Simulation summary

Crystal, Symmetry, Case, Functional, Mean density of states in a window of roughly ±0.2 eV centred on EF [states/eV per atom], Fermi velocity averaged over the Fermi surface [10⁵ m/s]
orthorhombic CoNiZr₂, "Amm2, orthorhombic", -3% uniaxial deformation along [001], DFT-HSE06, 0.580, 5.179